Calculated properties

formula, system, functional, remark, Fermi contact contribution to the ⁶³Cu hyperfine coupling [MHz]
cassiterite (tin(IV) oxide), "substitutional copper on the tin site (CuSn), charge 0, spin 3/2, about C2v symmetry, nucleus: Cu with 6 O at 1.92 to 2.08 Å, part of the defect and with the most spin", DD-PBE0 on HSE06 geometries, "transition-metal guests' couplings missed their lab check; the ground state is unsure; much of the isotropic part may be the PAW potential's error; the orbital term is left out, and may be large", -200